Simulation summary

Co(CH3NC(CH2)NCH3) adsorbed on Si-terminated CoSi2(111)
functional: rev-vdW-DF2
internal Co-N bond length of the adsorbate: 2.16 Å